{"compound": "Sn2GeSiO8", "space_group": "No. 65", "system": "antimony atom occupying a germanium lattice site (Sb_Ge), 1 in 4", "method": "DFT-PBEsol", "energy of substitution [eV]": 1.79}
{"compound": "BP", "system": "aluminum atom occupying a boron lattice site (Al_B) in a sheet, 1 in 16", "method": "DFT-PBE", "energy of substitution [eV]": 1.16}
{"compound": "ZrTi3O8", "space_group": "C222", "system": "N substituting for O (site 2 of 3), 1 in 24", "method": "DFT-PBE", "energy of substitution [eV]": 5.02}
{"compound": "W3MoO12", "space_group": "No. 25", "system": "vanadium atom occupying a tungsten lattice site (site 2 of 2), 1 in 6", "method": "PET-OMAD-S (machine-learned potential)", "energy of substitution [eV]": 1.38}
{"compound": "Si5C", "space_group": "No. 119", "system": "nitrogen atom occupying a carbon lattice site (N_C), 1 in 5", "method": "vdW-DF-cx", "remark": "doubtful: it includes the strain energy of another functional's geometry", "energy of substitution [eV]": -0.57}
{"compound": "TaTi3Si4", "space_group": "No. 47", "system": "scandium atom occupying a titanium lattice site (Sc_Ti) (site 2 of 3), 1 in 12", "method": "DFT-r2SCAN", "energy of substitution [eV]": 0.38}
{"compound": "BaMn2Sb2", "space_group": "No. 139", "system": "lanthanum atom occupying a barium lattice site (La_Ba), 1 in 5", "method": "DFT-PBEsol", "energy of substitution [eV]": 0.49}
{"compound": "4H-SiC", "space_group": "No. 186", "system": "phosphorus atom occupying a silicon lattice site (P_Si) (site 2 of 2), 1 in 16", "method": "PET-OMat-S (machine-learned potential)", "energy of substitution [eV]": 0.89}
{"compound": "Zr2TaNbN4", "space_group": "No. 25", "system": "titanium atom occupying a niobium lattice site (Ti_Nb), 1 in 4", "method": "PET-MAD-S 1.6 (machine-learned potential)", "energy of substitution [eV]": -1.00}
{"compound": "WMoSSe3", "space_group": "No. 156", "system": "vanadium atom occupying a molybdenum lattice site, 1 in 4", "method": "vdW-DF-C09", "remark": "doubtful: it includes the strain energy of another functional's geometry", "energy of substitution [eV]": -0.15}
{"compound": "NaLiNb2O6", "space_group": "No. 146", "system": "nitrogen atom occupying an oxygen lattice site (N_O) (3-fold site), 1 in 24", "method": "SevenNet-0 (machine-learned potential)", "energy of substitution [eV]": 4.91}
{"compound": "cubic spinel Ge3N4", "system": "oxygen atom occupying a nitrogen lattice site (O_N), 1 in 16", "method": "MACE-MPA-0 (machine-learned potential)", "energy of substitution [eV]": -1.88}
{"compound": "TiSn2Se6", "space_group": "No. 164", "system": "bismuth atom occupying a tin lattice site (Bi_Sn), 1 in 8", "method": "PBE+D3(BJ)", "energy of substitution [eV]": 0.96}
{"compound": "Rh3Pb2S2", "space_group": "R-3m", "system": "Cl substituting for S, 1 in 8", "method": "DFT (LDA)", "remark": "doubtful: it includes the strain energy of another functional's geometry", "energy of substitution [eV]": 0.43}
{"compound": "TiSnS4", "space_group": "No. 74", "system": "gallium atom occupying a tin lattice site (Ga_Sn), 1 in 6", "method": "DFT-PBEsol", "energy of substitution [eV]": 0.23}
{"compound": "orthorhombic ZrRuP", "system": "arsenic atom occupying a phosphorus lattice site (As_P), 1 in 8", "method": "TPSS", "remark": "doubtful: it includes the strain energy of another functional's geometry", "energy of substitution [eV]": 0.82}
{"compound": "InAlN2", "space_group": "No. 156", "system": "scandium atom occupying an indium lattice site (Sc_In), 1 in 9", "method": "DFT-PBEsol", "remark": "doubtful: it includes the strain energy of another functional's geometry", "energy of substitution [eV]": -3.74}
{"compound": "YNbO4", "space_group": "No. 13", "system": "lutetium atom occupying an yttrium lattice site (Lu_Y), 1 in 4", "method": "PET-OMat-S (machine-learned potential)", "energy of substitution [eV]": -0.04}
{"compound": "W2SnS6", "space_group": "No. 156", "system": "selenium atom occupying a sulfur lattice site (Se_S) (site 3 of 6), 1 in 24", "method": "PET-OMAD-S (machine-learned potential)", "remark": "doubtful: it includes the strain energy of another functional's geometry", "energy of substitution [eV]": 0.33}
{"compound": "Mg2Zn3O5", "space_group": "R-3m", "system": "Cu substituting for Zn (site 2 of 2), 1 in 12", "method": "DFT-PBE", "energy of substitution [eV]": 1.95}
{"compound": "NaLaTi2O6", "space_group": "No. 121", "system": "calcium atom occupying a sodium lattice site (Ca_Na), 1 in 4", "method": "PET-OMat-S (machine-learned potential)", "energy of substitution [eV]": -2.57}
{"compound": "stannite Cu2CoSnS4", "system": "chromium atom occupying a cobalt lattice site (Cr_Co), 1 in 4", "method": "DFT-r2SCAN", "energy of substitution [eV]": 0.01}
{"compound": "kieserite-type MgH2SeO5", "system": "sulfur atom occupying a selenium lattice site (S_Se), 1 in 4", "method": "DFT-r2SCAN", "remark": "doubtful: it includes the strain energy of another functional's geometry", "energy of substitution [eV]": -3.47}
{"compound": "SnSi4C5", "space_group": "No. 156", "system": "indium atom occupying a tin lattice site (In_Sn), 1 in 4", "method": "SevenNet-l3i5 (machine-learned potential)", "energy of substitution [eV]": 0.37}